Computed values

At the r²SCAN level, the (100) surface of Ni3Fe (space group Pmmn) (6.0 Å film) shows a total magnetic moment per atom of 1.29 μ_B/atom.